DFT results

Formula, Symmetry, Functional, Remark, top zone-centre optical mode [1/cm]
Hg3Zn4S5Se2, #160, MACE-MPA-0 (machine-learned potential), without LO-TO splitting, 298
Li2ZnSi, #216, PET-OMAD-S (machine-learned potential), without LO-TO splitting, 400
Sc5Co4Ga, P4/mmm, SevenNet-l3i5 (machine-learned potential), without LO-TO splitting, 288
AgCuS, #63, r²SCAN, without LO-TO splitting, 304
Au2ZnGeS2Se2, #42, SevenNet-l3i5 (machine-learned potential), without LO-TO splitting, 282
NbCu3, #221, r²SCAN, doubtful; without LO-TO splitting, 218
GaScBi2, #40, PET-OMAD-S (machine-learned potential), without LO-TO splitting, 204
InAl3S4, #186, MACE-MPA-0+D3(BJ) (machine-learned potential), without LO-TO splitting, 394
KDyTe2, #166, GGA-PBEsol, without LO-TO splitting, 137
Au4CuAg4, #121, MACE-MPA-0 (machine-learned potential), without LO-TO splitting, 198
TaW7, #71, EAM (force field), without LO-TO splitting, 229
Sc2CoIn, #123, LDA, doubtful; without LO-TO splitting, 261
Ti2WB2, #127, PET-MAD-S 1.6 (machine-learned potential), without LO-TO splitting, 626
Ca2TeF2, #164, GGA-PBEsol, without LO-TO splitting, 302
Ag4Hg5Al, #123, MACE-MPA-0 (machine-learned potential), without LO-TO splitting, 136
Cs2AuSb, #63, PBEsol+D3(BJ), doubtful: it relaxed to a cell whose proportions differ from the given one's by over 8%; without LO-TO splitting, 199